Simulation summary

Cs6SBr in C2/m, No. 12 by optB86b-vdW => E_f -0.8 eV per atom
In2Ga2GeSiAs4 in Imm2, No. 44 by r2SCAN+rVV10 => E_f -0.3 eV per atom
LiInO2 in Pna21, No. 33 by r2SCAN meta-GGA => E_f -1.9 eV per atom
LiCu3Ti2O6 in P63/mcm, No. 193 by r2SCAN+U => E_f -2.2 eV per atom
In3As2P in I-4m2 by r2SCAN+rVV10 => E_f -0.4 eV per atom
GaSiAsSe in C2/m, No. 12 by vdW-DF3-opt2 => E_f -0.3 eV per atom
Ba2Ti6O in P-3m1, No. 164 by GGA-PBEsol => E_f 0.0 eV per atom
PtPaSe in P4/nmm, No. 129 by r2SCAN+rVV10 => E_f -1.3 eV per atom
Al2SiS in I-42d, No. 122 by HSE06 hybrid DFT => E_f -0.4 eV per atom
LaYCu2Sn2 in P3m1, No. 156 by r2SCAN meta-GGA => E_f -0.7 eV per atom
Mg2Ni in Cmcm, No. 63 by r2SCAN meta-GGA => E_f 0.0 eV per atom [experiment: Mg2Ni (P6222): formation enthalpy = -51.9 kJ/mol, or -0.179 eV/atom]
ZnCo2O4 in R3m, No. 160 by r2SCAN meta-GGA => E_f -1.4 eV per atom
AuBi2 in P-3m1, No. 164 by r2SCAN+rVV10 => E_f 0.0 eV per atom
LiPd2Al4 in R-3m by GGA-PBEsol => E_f -0.7 eV per atom
C49 HfSi2 by r2SCAN meta-GGA => E_f -0.6 eV per atom
LiGaO2 in Pna21 by r2SCAN+U => E_f -2.3 eV per atom
Ac2Ge2O7 in P212121, No. 19 by r2SCAN meta-GGA => E_f -2.8 eV per atom
Ni2SiO4 spinel by r2SCAN meta-GGA => E_f -2.0 eV per atom [experiment: formation enthalpy = -328 kcal/mol (spinel, 298 K)]
Mn4FeCoAs4 in I222, No. 23 by r2SCAN meta-GGA => E_f -0.2 eV per atom
PbSn2S6 in P-31m, No. 162 by HSE06+D3 => E_f -0.3 eV per atom
Li6LaSb3 in R-3m by HSE06 hybrid DFT => E_f -0.9 eV per atom
InCrS3 in R3c, No. 161 by r2SCAN meta-GGA => E_f -0.9 eV per atom
Li2Pd2H3 in Cmmm, No. 65 by r2SCAN meta-GGA => E_f -0.4 eV per atom
Y2CF2 in P-3m1 by r2SCAN meta-GGA => E_f -2.7 eV per atom
Na5Mg3SbN in P4mm, No. 99 by r2SCAN meta-GGA => E_f -0.3 eV per atom
HfBiSb in P4/nmm by r2SCAN+rVV10 => E_f -0.3 eV per atom
Zr7NbN8 in Fm-3m, No. 225 by r2SCAN meta-GGA => E_f -1.8 eV per atom
BeNiO2 in P42/mmc, No. 131 by r2SCAN meta-GGA => E_f -2.0 eV per atom
LiYMgWN4 in Pc, No. 7 by r2SCAN meta-GGA => E_f -1.2 eV per atom
ZnF2 in Pa-3 by r2SCAN meta-GGA => E_f -2.6 eV per atom [experiment: ZnF2 (tetragonal, P42/mnm): formation enthalpy = -764 kJ/mol, or -2.64 eV/atom]
ScTi3N4 in Pm-3m, No. 221 by r2SCAN meta-GGA => E_f -2.0 eV per atom
Er15Ga2Si14 in Pmma, No. 51 by r2SCAN+rVV10 => E_f -0.9 eV per atom